chlorine interstitial defect in amorphous In-Ga-Zn oxide of metal composition In:Ga:Zn = 3:2:1, at a site where it rests at charge -1 as a chloride ion, with Cl bonded to In at 2.47 Å, In at 2.57 Å, In at 2.82 Å, Fermi level at the conduction band minimum, against ½Cl2 by DFT (r2SCAN) (remark: a learned potential made the glass; not checked against measurements; one site in one model) -> energy of formation for charge state -1 -0.58 eV
O_i defect in amorphous In-Ga oxide, cation ratio In:Ga = 1:1, at a site where it rests at charge 0 as a peroxide ion, with O bonded to Ga at 1.89 Å, In at 2.21 Å, and O bonded to In at 2.15 Å, Ga at 2.27 Å, In at 2.37 Å, Fermi level at the conduction band minimum, against ½O2 by HISS (remark: a learned potential made the glass; not checked against measurements, and a related check on crystals missed; one site in one model) -> energy of formation for charge state 0 1.30 eV, energy of formation for charge state -2 -1.37 eV
SiC(CH₃)(NCH₃)₂/Ru(101̄1) by optB88-vdW//rev-vdW-DF2 (remark: the same calculation in rev-vdW-DF2 missed its lab check) -> formation energy (gas-phase reference states: CH₄, NH₃, SiH₄, H₂) 1.57 eV
MoNF₂/β-Mo₂N(001) (mixed Mo/N termination) by r2SCAN+rVV10//rev-vdW-DF2 (remark: the same calculation in rev-vdW-DF2 missed its lab check) -> E_f (vs. Mo(s), HF(g), NH₃(g), H₂(g)) -2.50 eV
ZrCpCl2 adsorbed on Si-terminated ZrSi2(021) (axes c < a < b) by RPBE//rev-vdW-DF2 (remark: the same calculation in rev-vdW-DF2 missed its lab check) -> E_f (vs. Zr(s), CH₄(g), HCl(g), H₂(g)) 1.74 eV
CH₂NH₂(ads) on Si-terminated MoSi₂(112), tetragonal phase by rev-vdW-DF2 (remark: this method missed its lab check) -> ΔEf (vs. CH₄(g), NH₃(g), H₂(g)) 0.35 eV
interstitial molecular N₂ in amorphous gallium zinc oxide (Ga:Zn = 2:1), at a site beside a void where it rests at charge 0 as an N2 molecule, with N bonded to no metal, and N bonded to Zn at 2.50 Å, Fermi level at the conduction band minimum, against N2 gas by HSE06 (relaxed in HSE06) (remark: a learned potential made the glass; not checked against measurements; without dispersion; one site in one model) -> energy of formation for charge state 0 1.08 eV
CHC adsorbed on the O-precovered Al-terminated θ-CuAl₂(001) surface (13.7 O atoms/nm²), 1.46 nm² cell by optB88-vdW//rev-vdW-DF2 (remark: the same calculation in rev-vdW-DF2 missed its lab check on clean surfaces; the surface itself rearranges; the layer rearranges into a lower form than its reference; the layer has a lower arrangement that the search missed; may include a further rebuilding of the surface) -> energy of formation from CH₄(g) and H₂(g) 2.99 eV, adsorption energy relative to that on the clean surface (positive = destabilized) -0.12 eV
Ni(cyclo[C(CHCH3)CHCHCHCH])(EtCp) adsorbed on Ni-terminated δ-Ni2Si(100) (axes b < a < c) by r2SCAN+rVV10//rev-vdW-DF2 (remark: the same calculation in rev-vdW-DF2 missed its lab check) -> formation energy w.r.t. Ni(s) + CH₄(g) + H₂(g) 12.34 eV
O-site vacancy in amorphous quaternary In–Ga–Zn–O, In:Ga:Zn = 4:1:1, mean over 5 sites with 2 In + 1 Ga around the O site, Fermi level at the conduction band minimum, against ½O2 by hybrid DFT (HSE06) (remark: a learned potential made the glass; not checked against measurements) -> energy of formation for charge state +2 2.31 eV
an interstitial O2 molecule in amorphous In-Ga-Zn oxide (In:Ga:Zn = 10:1:1), at a site beside a void where it rests at charge 0 as a triplet O2 molecule, with O bonded to In at 2.61 Å, and O bonded to Zn at 2.40 Å, Fermi level at the conduction band minimum, against O2 gas by HISS (remark: a learned potential made the glass; not checked against measurements, and a related check on crystals missed; without dispersion; one site in one model) -> energy of formation for charge state 0 1.64 eV, energy of formation for charge state -1 0.59 eV, energy of formation for charge state -2 -0.31 eV
Rh(C2H5)(CO)2 adsorbed on Al/Rh-terminated RhAl(110) by RPBE//rev-vdW-DF2 (remark: the same calculation in rev-vdW-DF2 missed its lab check) -> E_f (vs. Rh(s), CH₄(g), H₂O(g), H₂(g)) 4.98 eV
BC/Rh(111) by optB88-vdW//rev-vdW-DF2 (remark: the same calculation in rev-vdW-DF2 missed its lab check) -> ΔEf (vs. BH₃(g), CH₄(g), H₂(g)) 0.61 eV
interstitial H near the Si(001)/Si₃N₄ interface, 2.1 Å into the Si from interface 1, bonded to 1 Si at charge +1, bonded to 1 Si at charge -1, Fermi level at the VBM of Si, against H2 molecules by hybrid DFT (HSE06) (remark: one site in one model; not checked against measurements) -> formation energy for a defect charge of 0 0.71 eV, formation energy for a defect charge of -1 2.02 eV
self-trapped holes (a peroxide at charge +2) in amorphous Ga-Zn oxide (Ga:Zn = 1:5), on atoms within a few Å of an O site at the top of the valence band, originally bonded to Zn at 1.89 Å, Zn at 1.90 Å, Zn at 1.92 Å, Fermi level at the conduction band minimum, against the perfect film by hybrid DFT (HSE06) (remark: a learned potential made the glass; not checked against measurements, and a related check on crystals missed; one site in one model) -> energy of formation for charge state +2 3.83 eV
an O vacancy near the interface of amorphous Al2O3 on β-Ga2O3(-201), 4.4 Å into the amorphous Al2O3 from interface 2, at a site bonded to 3 Al, Fermi level at the VBM of β-Ga2O3, against O2 molecules by hybrid DFT (HSE06) (remark: one site in one model; a nearby site is lower; a lower state of another sort isn't counted; a lower structure may be missing; not checked against measurements) -> formation energy for a defect charge of +2 -2.07 eV
TiH(NH₂)Cl adsorbed on TiN(100) exposing both N and Ti atoms by optB88-vdW//rev-vdW-DF2 (remark: the same calculation in rev-vdW-DF2 missed its lab check) -> E_f (vs. Ti(s), HCl(g), NH₃(g), H₂(g)) -3.75 eV
O_i defect in amorphous In-Zn oxide, cation ratio In:Zn = 1:5, mean over sites, Fermi level at the conduction band minimum, against ½O2 by hybrid DFT (HSE06) (remark: a learned potential made the glass; not checked against measurements, and a related check on crystals missed) -> energy of formation for charge state 0 0.81 eV, energy of formation for charge state -2 -0.58 eV
HCO/Ir(211) by r2SCAN+rVV10//rev-vdW-DF2 (remark: the same calculation in rev-vdW-DF2 missed its lab check) -> ΔEf (vs. CH₄(g), H₂O(g), H₂(g)) 0.71 eV
vacancy on the bcc Mo(111) surface, in a larger cell of 135 sites, ideal cut by DFT-PBEsol (remark: not checked against measurements; this ideal face wouldn't be stable in equilibrium) -> formation energy referenced to the bulk 0.46 eV
substitutional F at the O site in a-InGaZnO with In:Ga:Zn = 5:1:6, mean over sites, Fermi level at the conduction band minimum, against ½F2 and ½O2 by hybrid DFT (HSE06) (remark: a learned potential made the glass; not checked against measurements; some sites trap no further electrons) -> energy of formation for charge state +1 -1.30 eV
CH₂CCH adsorbed on the TiSi₂ (131) facet terminated by silicon and titanium (C54 structure, a axis shortest, c axis longest) by r2SCAN+rVV10//rev-vdW-DF2 (remark: the same calculation in rev-vdW-DF2 missed its lab check) -> energy of formation from CH₄(g) and H₂(g) 2.78 eV
CNH adsorbed on CoSi(100) exposing both Co and Si atoms by r2SCAN+rVV10//rev-vdW-DF2 (remark: the same calculation in rev-vdW-DF2 missed its lab check; the slab's lower magnetic state isn't used) -> ΔEf (vs. CH₄(g), NH₃(g), H₂(g)) 1.89 eV
Cl_i defect in amorphous In-Zn oxide, cation ratio In:Zn = 1:3, at a site where it rests at charge -1 as a chloride ion, with Cl bonded to Zn at 2.51 Å, Zn at 2.53 Å, In at 2.71 Å, Zn at 2.75 Å, Fermi level at the conduction band minimum, against ½Cl2 by DD-PBE0 (remark: a learned potential made the glass; not checked against measurements; one site in one model) -> energy of formation for charge state -1 -0.68 eV